substrate-free HfO₂ film with a thickness of 12 cation layers, cut parallel to the (001) plane of the polar Pca21 crystal, Ps along c, 1 × (OH⁻ on the + face, H⁺ on the − face) adsorbed per cell of area 26 Å²; r²SCAN+rVV10 (remark: not checked against measurements); surface stress along the cell's 5.01 Å edge (positive if tensile) 2.15 N/m; surface stress perpendicular to the cell's 5.01 Å edge (positive if tensile) -0.37 N/m; magnitude of the shear surface stress along the cell's 5.01 Å edge 2.67 N/m